At the r2SCAN level, an O atom (bonded to 1 In, 1 Ga and 1 Zn at 1.87 to 2.12 Å) in non-crystalline InGaZnO4 formed by cooling at 3 kelvin per picosecond (defect-free quenched configuration #5) (remark: such values missed their lab check; a learned potential made the glass) shows a C_Q (e²qQ/h) of ¹⁷O of 4.18 MHz and an EFG asymmetry parameter η of 0.85.
According to HSE06 on r2SCAN geometries, an O atom (bonded to 3 In and 1 Ga at 1.87 to 2.52 Å) in amorphous In-Ga mixed oxide with a molar In-to-Ga ratio of 1:1 (defect-free quenched configuration #2) (remark: such values missed their lab check; a learned potential made the glass; the sign means little, as η is near 1) has a C_Q (e²qQ/h) of ¹⁷O of 2.73 MHz.